{"formula": "(111) face of bare iridium", "case": "ordered monolayer of C6H6O (R-OH → RO* + ½ H2, R = phenyl)", "xc": "BEEF-vdW on rev-vdW-DF2 geometries", "remark": "not checked against measurements; a thicker slab probably binds a little more strongly; a small difference, which magnifies errors; at one density or more, a ring has leant over, and binds through its carbons", "differential reaction energy per molecule from 3.93 to 4.49 molecules/nm² (negative = favorable) [eV]": 2.6}
{"formula": "rutile GeO₂", "case": "Rh substituting for Ge, charge +1, spin 1, about D2h symmetry, nucleus: Ge with 6 O at 1.85 to 1.90 Å, 3.47 Å from the atom with the most spin, mean of 4 alike", "xc": "DD-PBE0 on HSE06 geometries", "remark": "the isotropic part lacks core polarization", "a_iso(⁷³Ge) [MHz]": 1.14, "anisotropic ⁷³Ge hyperfine coupling constant b (A∥ = a + 2b) [MHz]": -0.08}
{"formula": "Mo adatom at a close-packed V(110) step", "xc": "transition-state theory on r2SCAN+rVV10 with PBEsol's prefactor", "remark": "this method missed its lab check on barriers; the adatom is metastable, as it's lower once it enters or rearranges the surface", "on-terrace surface-diffusion hopping rate per path at 25 °C [s⁻¹]": 7.4e+08, "on-terrace surface-diffusion hopping rate per path at 100 °C [s⁻¹]": 3.6e+09, "on-terrace surface-diffusion hopping rate per path at 250 °C [s⁻¹]": 2.2e+10, "on-terrace surface-diffusion hopping rate per path at 400 °C [s⁻¹]": 5.9e+10}
{"formula": "alpha-quartz SiO₂", "sg": "P3₂21", "case": "defect pair of a Si vacancy defect and S substituting for O, minimum-energy configuration at every charge state", "xc": "DD-r2SCAN", "remark": "depends on the cell's size; not checked against measurements", "relaxation volume of the defect with charge 0 [Å³]": -16.8, "dE_f/dε for biaxial strain in the (001) plane, tension positive, q = 0 [meV/%]": -19, "strain derivative of the defect formation energy for uniaxial stress along [100] (tensile strain positive), charge state 0, minimum over defect orientations [meV/%]": -84, "strain derivative of the defect formation energy for uniaxial stress along [100] (tensile strain positive), charge state 0, maximum over defect orientations [meV/%]": 30}
{"formula": "α-Ga₂O₃ (R-3c) doped with Hf on 6.25% of the Ga sites (2.6×10²¹ cm⁻³)", "case": "periodic array of neutral dopants, at the undoped r2SCAN lattice, site symmetry 3", "xc": "DFT-r2SCAN", "remark": "not checked against measurements", "average Hf nearest-neighbor distance [Å]": 2.053, "shortest distance from Hf to an atom in its first coordination shell [Å]": 1.986, "d_max(Hf–NN) [Å]": 2.120, "Hf off-center displacement [Å]": 0.02, "avg. NN bond length of the replaced host atom (undoped) [Å]": 1.999}
{"formula": "InP(110) slab, initially bare, with N surface coverage of 4.1 atoms per square nanometre", "case": "reaction 1/2 N2(g) → N(surface), surface unit cell of 1.47 nm²", "xc": "HSE06//r2SCAN+rVV10", "remark": "r2SCAN+rVV10 missed its lab check on metals; a rebuilt layer, which a real surface needn't reach", "average reaction energy from zero to this coverage [eV]": 0.30, "ΔE_r averaged over the coverage interval starting at 2.7 nm⁻² and ending at this coverage [eV]": 0.32}
{"formula": "orthorhombic (Pca2_1) Hf₀.₅Zr₀.₅O₂(001) ferroelectric capacitor with Mo(110) electrodes at zero bias", "case": "8 cation planes thick, ordered alloy, bcc Mo strained to fit the film, abrupt single-domain model, polarization counted from cubic fluorite, with Hf in place of all the outermost cations at its top interface, polarized away from the top interface", "xc": "PBEsol on r2SCAN+rVV10 geometries", "remark": "not checked against measurements", "change in electron barrier height at the top interface relative to the stoichiometric interface [eV]": -0.02}
{"formula": "orthorhombic (Pca2_1) ZrO₂(001) ferroelectric capacitor with Mo(110) electrodes at zero bias", "case": "8 cation planes thick, bcc Mo strained to fit the film, abrupt single-domain model, polarization counted from cubic fluorite, with 1/2 H added for each outermost cation at its top interface, at the top electrode", "xc": "r2SCAN+rVV10", "remark": "this method missed its lab check; includes any change in the interface's bonding", "Δφ_Bn on switching P from pointing toward the electrode to pointing away from it [eV]": 0.24, "λ_eff [Å]": 0.020}